Calculated properties

AlIn<sub>3</sub>Ga<sub>2</sub>Se<sub>6</sub> (aluminum indium gallium selenide), atomically thin sheet by PBE (remark: doubtful) => VBM depth below vacuum 5.82 eV